{"compound": "pyrochlore Er₂Hf₂O₇", "method": "hybrid DFT (HSE06)", "remark": "without spin-orbit coupling", "HSE06 Fermi surface complexity factor for electrons": 0.9, "HSE06 conduction-band effective mass in the light-mass direction [m_e]": 0.61, "HSE06 conduction-band effective mass in the heavy-mass direction [m_e]": 0.61, "HSE06 minimum direct CB1–CB2 splitting near the CBM [eV]": 2.34, "assured Fermi surface complexity factor for electrons from HSE06": 0.9, "assured DOS mass md* for electrons from HSE06 [m_e]": 0.58}
{"compound": "YAlN₂", "space_group": "Pmc2₁", "method": "hybrid DFT (HSE06)", "HSE06 Fermi surface complexity factor for electrons": 1, "HSE06 conduction-band effective mass in the light-mass direction [m_e]": 0.23, "HSE06 conduction-band effective mass in the heavy-mass direction [m_e]": 0.44, "HSE06 minimum direct CB1–CB2 splitting near the CBM [eV]": 1.31, "assured Fermi surface complexity factor for electrons from HSE06": 1, "assured DOS mass md* for electrons from HSE06 [m_e]": 0.34}
{"compound": "CaMgGeO4", "space_group": "Pnma", "method": "hybrid DFT (HSE06)", "HSE06 Fermi surface complexity factor for electrons": 1, "HSE06 conduction-band effective mass in the light-mass direction [m_e]": 0.40, "HSE06 conduction-band effective mass in the heavy-mass direction [m_e]": 0.46, "HSE06 minimum direct CB1–CB2 splitting near the CBM [eV]": 1.2, "assured Fermi surface complexity factor for electrons from HSE06": 1, "assured DOS mass md* for electrons from HSE06 [m_e]": 0.43}
{"compound": "Nd2ZnPtO6", "space_group": "P21/c", "method": "hybrid DFT (HSE06)", "remark": "without spin-orbit coupling", "HSE06 Fermi surface complexity factor for electrons": 2, "HSE06 conduction-band effective mass in the light-mass direction [m_e]": 1.05, "HSE06 conduction-band effective mass in the heavy-mass direction [m_e]": 1.59, "HSE06 minimum direct CB1–CB2 splitting near the CBM [eV]": 0.00, "assured Fermi surface complexity factor for electrons from HSE06": 2, "assured DOS mass md* for electrons from HSE06 [m_e]": 1.95}